DFT results

BEEF-vdW predicts that hcp Er has a near-Fermi-level density of states (DOS, window half-width ≈ 0.2 eV) of 6.566 states/eV per atom, an avg. Fermi velocity v_F of 0.623 10⁵ m/s, a spin polarization P close to the Fermi level of -70.00 % and a highest spin moment of any atom of 2.378 μ_B. When it is measured, the ordered moment is 9 μB (hcp, for Er, neutron diffraction).
AM05 predicts that ZrNi₃Zn₂(101̄0) (P3̄m1, #164) (d_slab = 3.6 Å) has a vacuum work function of 2.86 eV.